Calculated properties

1. GeSi4 (space group R-3m), B substituting for Si (site 3 of 4), 1 in 32: GGA-PBEsol unit cell dimension a 3.837 Å, c lattice constant 47.18 Å, average distance from the dopant site to its 4 nearest neighbors 2.089 Å, volume change per atom -2.277 %
2. GaIn2P3 (space group I-4m2, no. 119), (100) face, 6.1 Å thick film: GGA-PBE average nearest-neighbour interatomic distance 2.479 Å, vertical distance between the film's topmost and bottommost nuclei 4.663 Å, closest atom–atom distance 2.387 Å
3. AsGa2P (space group Pmc21, no. 26): GGA-PBEsol volume per atom 21.3 Å³/atom
4. MgZnCl4 (space group C2/m), sheet, 1 layer: DFT-LDA (remark: doubtful: it includes the strain energy of another functional's geometry) formation energy from the elements -1.66 eV atom⁻¹
5. NiPdZn2 (space group Pmmm, no. 47), (110) face, 8.6 Å thick film: GGA-PBE DOS within ~0.2 eV of EF 0.382 states/eV per atom
6. LiMnO4P (space group I-4, no. 82), (100) face, 7.2 Å thick film: GGA-PBEsol IP 5.64 eV
7. GeSb2Se4 (space group R3m, no. 160), free-standing 2D crystal, thickness 1 layer: HSE computed Eg^dir 0.621 eV
8. O5VW (space group Pmma, no. 51): SevenNet-l3i5 (machine-learned potential) volume per atom 12.2 Å³/atom
9. CoNiSi2 (space group Pmm2, no. 25), neutral Ni_Co defect, 32 atoms per supercell: GGA-PBEsol DOS within ~0.4 eV of EF 0.358 states/eV per atom, spin polarization around the Fermi energy -6.95 %, M_tot per cell 0.826 Bohr magnetons, maximum site-projected spin moment 0.292 Bohr magnetons
10. C2TiZr (space group R-3m, no. 166), P_C defect, P doping level: 25%: LAK DOS within ~0.4 eV of EF 0.180 states/eV per atom
11. FeSe (space group P4/nmm, no. 129), free-standing 2D crystal, thickness 1 layer: r²SCAN (remark: doubtful) DOS within ~0.2 eV of EF 0.688 states/eV per atom
12. 2H-S2Sn: DFT-LDA formation energy from the elements -0.53 eV atom⁻¹; vs lab value: formation enthalpy -167 kJ/mol (298 K)